Compound  Symmetry  System  Theory  Remark  Result  experiment
MgBe3Te4  P-43m, no. 215  -  HSE  -  density 4.656 g/cm³; avg. NN distance rNN 2.511 Å; lattice constant a 5.852 Å; avg. NN distance at the Mg site (4 neighbors) 2.696 Å  -
Au2Pd3Zr  Cmmm, no. 65  -  SevenNet-l3i5 (machine-learned potential)  -  formation energy -0.54 eV per atom  -
TiNbZn2  P4/mmm  -  PBEsol+DMFT  -  largest lasting magnetic moment of any d shell in the paramagnetic regime 0.213 μ_B; instantaneous d-shell moment (maximum over sites) 1.769 μ_B; quasiparticle mass enhancement 1.196  -
copper(II) metasilicate  Pmma, no. 51  +1.5% strain applied along the [010] axis  rVV10  not the ground state; without LO-TO splitting  highest optical phonon frequency at Γ 1019 cm-1  -
SnSi5  P3m1, no. 156  -  TASK  -  calculated minimum direct energy gap 1.133 eV  -
Sn3Pb7  C2/m, no. 12  -  HSE  -  calculated energy gap 0.00 eV  -
TiSTe  P-6m2, no. 187  external pressure of 1.5 GPa  r2SCAN+D3(BJ)  -  DOS within ~0.2 eV of EF 0.658 states/eV per atom; spin polarisation near the Fermi level 25.20 %; maximum spin magnetic moment on a single atom 0.123 μ_B  -
IrY2Si  Amm2, no. 38  -2% strain applied along the [001] axis  r2SCAN+SOC  -  calculated energy gap 0.00 eV  -
CZGeSe  I-4, no. 82  -  SevenNet-l3i5 (machine-learned potential)  -  bulk modulus B 59 GPa  -
In4Cu2SbAsTe4  C222, no. 21  -  PET-MAD-S 1.6 (machine-learned potential)  -  volume per atom 30.7 A^3/atom  -
beta-molybdenum diboride  R-3m, no. 166  -  RPA@r2SCAN  -  formation energy -0.42 eV per atom  MoB2 (hexagonal, P6/mmm): formation enthalpy = -96.2 kJ/mol (298 K)
VHfS2Te2  P-6m2, no. 187  -  r2SCAN+rVV10  -  density 6.317 g/cm³; avg. NN distance rNN 2.635 Å; lattice constant a 3.553 Å; unit cell dimension c 13.20 Å; avg. NN distance at the V site (6 neighbors) 2.698 Å  -
Ni4CdSc  F-43m, no. 216  -  MACE-MPA-0 (machine-learned potential)  -  volume per atom 13.6 A^3/atom  -
Cu2PtTi  I4/mmm, no. 139  -  LDA  -  DOS within ~0.2 eV of EF 0.673 states/eV per atom; Fermi velocity averaged over the Fermi surface 3.121 10⁵ m/s  -
V3NbC4  Pmm2, no. 25  -  r²SCAN  -  volume per atom 12.0 A^3/atom  -
AuTi4SiC2  P-6m2, no. 187  -  r²SCAN  -  formation energy -0.84 eV per atom  -
Pd5Co  P-62m, no. 189  -  r2SCAN+rVV10  -  DOS within ~0.2 eV of EF 1.052 states/eV per atom; spin polarisation near the Fermi level -70.53 %; maximum spin magnetic moment on a single atom 2.417 μ_B  -
ordered Mg0.25Zn0.75O  I4/mmm, no. 139  -  GGA-PBEsol  -  formation energy -1.75 eV per atom  -
In3AuBa2  Cm, no. 8  -  GGA-PBEsol  -  calculated energy gap 0.00 eV  -
Ir2ZrCa  P4/mmm, no. 123  (001) biaxial strain, ε = -1.5%  SOGGA  -  E_strain 6.955 meV/atom; average in-plane stress (σxx + σyy)/2 (tensile > 0) -3.854 GPa  -
Y2AsN  P4/mmm, no. 123  external pressure of 2.5 GPa  GGA-PBEsol  without LO-TO splitting  highest optical phonon frequency at Γ 304 cm-1  -
Tl2Fr2I3Br  Pm, no. 6  +1% strain applied along the [001] axis  r2SCAN+SOC  -  calculated energy gap 3.01 eV  -
ZnMgGe2As4  I-4, no. 82  with the lattice vectors of MgZnSi2As4  LDA  -  calculated minimum direct energy gap 0.506 eV  -
PdYAs  F-43m, no. 216  -  EV93  -  hole effective mass mh* harmonically averaged over directions 0.123 m_0  -
Zn5CdSe2Te4  P3m1, no. 156  -  GGA-PBEsol  -  calculated minimum direct energy gap 0.625 eV  -
Mg2CdZnSe4  Amm2  -  HSE  -  calculated energy gap 2.57 eV  -
GaPOS3  P1, no. 1  -2.4% strain applied along the [001] axis  LDA  -  calculated energy gap 2.79 eV  -
Fe3CoB2  Fmm2  -  HISS  -  calculated energy gap 0.00 eV  -
BiAuF4  I41/amd, no. 141  -  GGA-PBEsol  -  hole effective mass mh* harmonically averaged over directions 5.394 m_0  -
LuTaO4  I41/a  -  r²SCAN  -  density 9.803 g/cm³; lattice constant a 5.134 Å; unit cell dimension c 10.79 Å; mean nearest-neighbour (NN) distance of tantalum for a coordination number of 4 1.880 Å  LuTaO4 (phase not stated): density = 9.75 g/cm³
Zn2CdMgSe3S  Cm, no. 8  -  MACE-MPA-0+D3(BJ) (machine-learned potential)  -  GH 19.63 GPa; E_VRH 52.87 GPa; frequency of the highest optical mode at Γ in the computed cell 329.9 cm-1; energy of mixing ΔE_mix (reference states: MgCdZn2Se4 and MgCdZn2S4, both in space group I-42m) 5.024 meV/atom; polycrystalline Poisson's ratio ν (Hill average) 0.346; polycrystalline longitudinal elastic wave velocity vl 4.253 km/s  -
CuTi2ZrO  I4/mcm, no. 140  -  HISS  -  DOS within ~0.2 eV of EF 0.500 states/eV per atom  -